B3LYP predicts that SrBiO3 in P21/c has a calculated band gap Eg of 1.9 eV.

PBEsol+D3(BJ) predicts that ordered PbMg3Se2Te1.5S0.5 in Fmm2, No. 42 ((001) in-plane biaxial strain of -2%) has a calculated band gap Eg of 1.3 eV.

DFT-LDA gives AlB2-type tantalum diboride (uniaxial strain ε = -0.5% along [0001]) a calculated band gap Eg of 0.0 eV. In experiments on unstrained TaB2 (P6/mmm), the band gap is 0 eV (metallic, no gap).

HSE06 hybrid DFT predicts that Ag1 Pb1 Y1 in P63/mmc, No. 194 has a calculated band gap Eg of 0.0 eV.